We ran WC on LaCa₂CP [P4mm, no. 99] (-1.5% biaxial strain in the (001) plane) and found that its N(E) within ~0.2 eV of E_F is 0.075 states/eV per atom.
We ran PET-OMAD-S (machine-learned potential) on Ga₃Al₄P₅As₂ [R3m, no. 160] and found that its elastic modulus C44 is 36.85 GPa, its Poisson's ratio from the Hill-averaged bulk and shear moduli is 0.270, its Vickers hardness predicted by an empirical model is 6.327 GPa, its isotropic aggregate V_P is 6.151 km s⁻¹, its aggregate shear-wave velocity V_S is 3.455 km s⁻¹ and its Debye temperature from elastic constants is 414.8 K.
When InScO₃ [R3c, no. 161] is calculated with PBEsol, the electron effective mass m* is 0.39 m0.
When AuMgF₃ [Pm-3m, no. 221] is calculated with PET-MAD-S 1.6 (machine-learned potential), the lowest optical phonon frequency at Γ (imaginary shown as negative) is 91.06 cm⁻¹.
When Zn₃Hg₃SeTe₅ [P3m1, no. 156] is calculated with PBE (remark: doubtful: it includes the strain energy of another functional's geometry), the ΔH_f is -0.31 eV atom⁻¹.
When Fe7Co [P-6m2] is calculated with MEAM (force field) (remark: without LO-TO splitting), the highest Γ-point phonon frequency is 292 cm⁻¹.
We ran revPBE on AuLi2AsTe4 [P-42m] (-0.8% biaxial strain in the (110) plane) and found that its N(E) within ~0.2 eV of E_F is 0.348 states/eV per atom.
When Sr2TiNbO6 [P4/mmm] (+0.8% biaxial strain in the (100) plane) is calculated with PBEsol, the volume per atom is 12.5 A^3/atom.